Computed values

Compound; Case; Theory; Remark; Standard deviation of the defect formation energy across sites (q = +1) [eV]; Standard deviation of the defect formation energy across sites (q = -1) [eV]
N_O in low-density a-InGaZnO₄ (5.24 g/cm³); Fermi level at the conduction-band minimum, relative to ½N₂ and ½O₂; DD-PBE0; "a learned potential made the glass; not checked against measurements, and a related check on crystals missed"; 0.40; 0.35